Computed values

Q: What does MS0 give for CsAgS in P-6m2, #187?
A: The ΔE_f is -0.69 eV/atom.

Task: estimate the r2SCAN+D3(BJ) result for Hf3S2Se2Te2 in P3m1, #156 (ε_biax = -1.5% in the (0001) plane).
Answer: density of electronic states g(E) within roughly 0.2 eV on either side of the Fermi level 0.198 states/eV per atom, total energy per atom referenced to zero strain 4.943 meV atom⁻¹ and ⟨σ_∥⟩ (tension positive) -2.027 GPa

Task: estimate the r2SCAN+SOC result for CuSiAsTe in R3m, #160.
Answer: V/N 23.4 A^3/atom

Q: What does DFT (LDA) give for w-boron nitride in P63mc, #186 (remark: doubtful: it includes the strain energy of another functional's geometry)?
A: The energy relative to the P63/mmc phase is -44.26 meV atom⁻¹.

Task: estimate the HISS result for CdThF6 in Fm-3m, #225 (same cell size and shape as CaThF6).
Answer: computed minimum vertical band gap 9.190 eV

Q: What does TPSS give for Hf4NiCu in P4/mmm (remark: doubtful: it includes the strain energy of another functional's geometry)?
A: The ΔE_f is -0.23 eV/atom.

Q: What does DFT (r2SCAN) give for CsAg2Cl3 in Immm?
A: The ΔE_f is -1.20 eV/atom.

Task: estimate the DFT (r2SCAN) result for FeCu2Ga4 in I4/mmm, #139.
Answer: V/N 13.8 A^3/atom

Task: estimate the DFT (r2SCAN) result for RbAgPtF6 in P312, #149.
Answer: relative permittivity ε_r (electronic contribution, averaged over directions) 2.281, polarization-averaged long-wavelength refractive index 1.510 and double refraction (n_e − n_o) -0.126

Q: What does DFT (r2SCAN) give for Ag2HgGeTe3S in Cm, #8?
A: The V/N is 29.8 A^3/atom.

Task: estimate the PET-OMat-S (machine-learned potential) result for cubic zirconium(IV) nitride (ε_biax = +2% in the (001) plane).
Answer: total energy per atom referenced to zero strain 9.051 meV atom⁻¹ and ⟨σ_∥⟩ (tension positive) 5.914 GPa

Task: estimate the SOGGA11 result for TiV2Si2 in P4/mbm, #127.
Answer: ΔE_f -0.55 eV/atom